1. monoclinic HfO2 (space group P21/c), Nb on Hf's site next to interstitial H, charge +1, spin 1/2, about C1 symmetry, nucleus: Nb with 7 O at 2.05 to 2.20 Å and 1 H at 2.33 Å, part of the defect and with the most spin: DD-PBE0 on HSE06 geometries (remark: transition-metal guests' couplings missed their lab check; much of the isotropic part may be the PAW potential's error; the PAW potential put a test molecule's isotropic part far off; the orbital term is left out, and may be large) isotropic hyperfine parameter a(⁹³Nb) -254 MHz